When the reaction MoOCl4* + SiI3* → MoOCl3* + SiClI3* on tetragonal MoSi2(110) with a mixed Mo/Si termination is calculated with harmonic transition-state theory on rev-vdW-DF2 (remark: this method missed its lab check on barriers; close to its periodic image, so may depend on the cell's size), the log10 k_fwd (s⁻¹ per site, unit coverages) at 200 °C is 1.2, the log10 k_fwd (s⁻¹ per site, unit coverages) at 300 °C is 3.0, the log10 k_fwd (s⁻¹ per site, unit coverages) at 400 °C is 4.3 and the base-10 logarithm of the per-site reverse rate constant in s⁻¹ at 300 °C and unit coverages is 1.2.
We ran r²SCAN+rVV10 on the reaction H(surface) + HI(g) → I(surface) + H2(g) on Si(110), H-capped at every top Si atom, with I in place of 2.4 H per nm² (cell area 1.25 nm²) (remark: this method missed its lab check on metals) and found that its ΔEr averaged over coverage from 0 to this value is -0.89 eV and its average ΔE of reaction over the coverage range from 0.8 per nm² to the present coverage is -0.89 eV.
We ran optB88-vdW//rev-vdW-DF2 on the reaction H2* + Cl* → HCl* + H* on Al-terminated Al3Ta(110) precovered with 8.6 Cl per nm² (A = 1.4 nm²) (remark: the same calculation in rev-vdW-DF2 missed its lab check on clean surfaces' barriers; the layer has a lower arrangement that the search missed; the surface itself rearranges; may include a further rebuilding of the surface) and found that its transition-state destabilisation relative to the clean surface, both energies referenced to the gas (positive = less stable) is 1.05 eV.
When NO adsorbed at a hydroxylated wurtzite ZnO(0001) surface bearing 5.6 OH in bridging sites per nm² (associative (non-dissociative) adsorption at 0.92 nm⁻²) is calculated with r²SCAN+rVV10 (remark: not checked against measurements; a self-trapped state could be lower; the gap nearly closes, so it's sensitive to the cell and method; the slab has an unscreened polarization field; a bond of the surface opens), the adsorption energy (negative if bound) is -0.42 eV.
When the reaction O3* → O2* + O* on Ru(10-15) precovered with 8.9 O per nm² (1.35 nm² cell) is calculated with rev-vdW-DF2 (remark: not checked against measurements; an adsorbed state may be short-lived; it may split as it lands; the layer rearranges into a higher form than its reference, and a lower one may exist; the search may have missed a lower arrangement of the layer), the reaction energy E_rxn, non-interacting separate adsorbates is -2.37 eV.
When Be impurity in RuTi in Pm-3m, no. 221 (element-rich limits at μi = μi(pure element) or where a vacancy formation energy reaches zero, other compounds neglected) is calculated with PBEsol on r²SCAN geometries (remark: the same calculation in r2SCAN missed its lab check; may not be converged with the cell's size; this route is in doubt), the activation energy for Ti-vacancy-mediated diffusion at equilibrium under Ru-rich conditions, referenced to the most stable site is 5.29 eV and the equilibrium Ea for Ti-vacancy-assisted diffusion from the ground-state site, Ti-rich is 7.76 eV.
We ran HSE06 on the H interstitial paired with the H interstitial in β-silicon nitride in P63/m, no. 176 (total magnetic moment 0 μB for q = +2 and 1 μB for q = +1) (remark: one charge is never the lowest (negative U); the pair isn't bound at some charges; such values missed their lab check) and found that its reorganisation energy λ for q = +2, starting at the q = +1 equilibrium geometry is 4.30 eV.
When an O atom (bonded to 3 In and 1 Ga at 1.89 to 2.37 Å) in amorphous In-Ga-Zn-O (In:Ga:Zn = 3:2:1) (quenched structure 7, no defects) is calculated with LAK on r²SCAN geometries (remark: such values missed their lab check; a learned potential made the glass), the ¹⁷O quadrupolar coupling constant C_Q is 3.44 MHz.